Q: What does PBEsol on HSE06 geometries give for B on Al's site next to a vacancy of Al in wurtzite AlN in P63mc (charge 0, spin 3/2, about C1 symmetry, nucleus: Al with 4 N at 1.86 to 1.93 Å, 3.57 Å from the atom with the most spin) (remark: the isotropic part lacks core polarization)?
A: The isotropic ²⁷Al hyperfine coupling a is -7.30 MHz and the axial ²⁷Al hyperfine coupling b (A∥ = a + 2b) is 0.35 MHz.